Computed values

compound & space group & case & theory & remark & result \\
\hline
InGaZnO4 & P2/m & N interstitial, C1-symmetry configuration with q = +3, row-wise Ga–Zn order & RPBE at r²SCAN's lattice & further local modes may be missing & mean distance from N to 2 O neighbours (for the defect's N) 1.279 Å \\
HfO2(001) (monoclinic, clean surface) & - & ordered monolayer of the thiol C12H23F3S (R-SH → RS* + H*, R = 12,12,12-trifluorododecyl, H* on a surface anion), 2.53 molecules per square nanometre, with 2 in the computational cell & optB88-vdW on rev-vdW-DF2 geometries & not checked against measurements; includes a rearrangement of the surface & reaction energy per molecule (from the uncoated surface and the gas, negative if favourable) -2.92 eV \\